## HgF in I4/mmm, at 0.5 GPa
HSE06+D3 results
computed E_g^dir: 3.646 eV

## Cu4Hg2SiGeS4Se4 in #1, -2.4% (010) biaxial strain, out-of-plane dimension fixed
DFT-HSE06 results
computed E_g^dir: 1.221 eV
mean in-plane stress (negative in compression): -4.289 GPa

## AlBN2 in #156
DFT-HSE06 results
computed E_g^dir: 6.598 eV

## SnAs4Se7 in #164
DFT-HSE06 results
remark: doubtful
computed E_g^dir: 0.412 eV

## Ca3Sc3Ge2TaO14 in #150
DFT-HSE06 results
computed E_g^dir: 5.974 eV

## C2HgN2 in I-42d, at 4 GPa
optB86b-vdW results
computed E_g^dir: 4.604 eV

## RbKGe2H6 in #6
DFT-HSE06 results
computed E_g^dir: 3.235 eV
Hill shear modulus: 6.41 GPa
modulus of elasticity (Hill average): 16.01 GPa
polycrystalline Poisson's ratio ν (Hill average): 0.250
polycrystalline longitudinal sound velocity: 2.780 km/s
shear sound speed (polycrystalline): 1.606 km/s

## Ge3AsO4F3 in #1
GW (G0W0@HSE06) results
computed E_g^dir: 6.744 eV